First-principles data

* C₁₀H₄Br₂N₄S₄ in P2₁/c, under 2 GPa pressure: rVV10 direction-averaged hole mass mh (harmonic mean) 1.123 m₀
* lanthanum molybdenum tungsten nitride La₂MoWN₆ in R3: DFT-r2SCAN direction-averaged hole mass mh (harmonic mean) 1.363 m₀, median optical transition energy 3.954 eV
* Ba2ZnO3 in P-3m1: DFT-PBEsol direction-averaged hole mass mh (harmonic mean) 0.941 m₀
* ordered AlAs₀.₈Sb₀.₂ in I-4, +0.75% uniaxial deformation along [001]: vdW-DF2 direction-averaged hole mass mh (harmonic mean) 0.172 m₀, E_strained − E_unstrained 0.280 meV/atom, σ_uniaxial (tensile > 0) 0.482 GPa